According to HSE06+D3, SeS (P1) (+1.5% biaxial strain in the (010) plane) has a calculated minimum vertical band gap of 2.843 eV, an energy relative to the unstrained structure of 2.013 meV per atom and an average in-plane stress (tensile positive) of 0.796 GPa.
At the HSE06+D3(BJ) level, trigonal Ag3PO4 (P-3m1) shows a calculated minimum vertical band gap of 2.143 eV.
At the HSE06 hybrid DFT level, Ba2SrCaO4 (P2/m) (+5.4% shear strain between [100] and [010]) shows a calculated minimum vertical band gap of 3.568 eV.
At the HSE06+D3(BJ) level, rhombohedral AlBiO3 (R-3) (fixed BiGaO3 cell) shows a calculated minimum vertical band gap of 4.516 eV.
According to r²SCAN+rVV10, rhombohedral ordered Sn0.4Ge0.6S0.4Se0.6 (R3m) (external pressure of 2 GPa) (remark: doubtful: the gap is so narrow that the bands may be crossed or inverted) has a calculated minimum vertical band gap of 0.274 eV.
According to DD-r²SCANH, CdHfO3 (Cmcm) (on the lattice of CaHfO3) has a calculated minimum vertical band gap of 4.866 eV.
At the N12-SX level, BaSrF4 (P4/mmm) shows a calculated minimum vertical band gap of 8.939 eV.
At the HSE06 hybrid DFT level, RbNa2BN2 (I4/mmm) shows a calculated minimum vertical band gap of 3.661 eV.
At the DD-r²SCANH level, tetragonal ordered Mg0.5Cd0.5GeAs2 (I-4) (external pressure of 1 GPa) shows a calculated minimum vertical band gap of 1.200 eV.
At the rMGGAC level, triclinic GaCl3 (P-1) (external pressure of 3 GPa) shows a calculated minimum vertical band gap of 5.013 eV.
At the QSGW level, trigonal ZrSiC2 (P3m1) (under biaxial strain of -2.4% in the (0001) plane) shows a calculated minimum vertical band gap of 0.786 eV.
According to DD-r²SCANH, rhombohedral ordered CdBeS1.5Se0.5 (R3m) has a calculated minimum vertical band gap of 3.193 eV.
According to GW (G₀W₀@r²SCAN), rhombohedral YCuTe2 (R3m) (fixed CuInTe2 cell) has a calculated minimum vertical band gap of 1.073 eV.
At the HSE06 hybrid DFT level, tetragonal HfGeO4 (I4_1/a) (under biaxial strain of +2.4% in the (001) plane) shows a calculated minimum vertical band gap of 5.887 eV.
According to HLE17, cubic HfMg2O4 (Fd-3m) (external pressure of 4 GPa) has a calculated minimum vertical band gap of 6.010 eV.
According to HSE06 hybrid DFT, Ba2PdH4 (I4/mmm) has a calculated minimum vertical band gap of 2.396 eV.
According to DD-RSH-CAM, rhombohedral GaAlBaB2O7 (R3) has a calculated minimum vertical band gap of 8.924 eV.
According to HSE06 hybrid DFT, hexagonal KAs4O6Br (P6/mmm) (fixed KAs4O6Cl cell) has a calculated minimum vertical band gap of 4.588 eV.
At the MS-B86bl level, SrCdO2 (P4/mmm) (on the lattice of SrCaO2) (remark: doubtful: the gap is so narrow that the bands may be crossed or inverted) shows a calculated minimum vertical band gap of 0.303 eV.
According to optB88-vdW, InAlPSb (Pmc21) has a calculated minimum vertical band gap of 0.281 eV.
According to HSE06 hybrid DFT, monoclinic NbAlO4 (C2/m) (uniaxial strain ε = -1.5% along [010]) has a calculated minimum vertical band gap of 5.434 eV.
According to CAM-B3LYP, ZnTe has a calculated minimum vertical band gap of 4.742 eV. Measurements on ZnTe (F-43m) find a band gap of 2.26 eV (bulk).
According to revPBE0, trigonal Zn3HgCd2Se6 (P3m1) (fixed Cd2HgZn3S6 cell) has a calculated minimum vertical band gap of 2.336 eV.
According to v2-sregTM, TlInCl3 (R3) has a calculated minimum vertical band gap of 2.362 eV.